Crystal & Case & Method & Remark & ΔBE(Mg 2p3/2) vs. the substrate peak [eV] & Initial-state contribution to the substrate-referenced magnesium 2p3/2 binding-energy shift [eV] & Final-state component of the Mg 2p3/2 CLS (referenced to the substrate line) [eV] \\
\hline
clean (100) surface of MgO & surface Mg atom (bonded to 5 O, and to F of the adsorbate; 2.2 Å below the adsorbate-free surface's top heavy atom) beside reacted F2 (split into 2 × F (on Mg)), coverage 0.71 × 10¹⁴ cm⁻² & r²SCAN ΔSCF on r²SCAN+rVV10 geometries & its lab check passed, but had no case like this; other products may be lower & 0.13 & 0.04 & 0.09 \\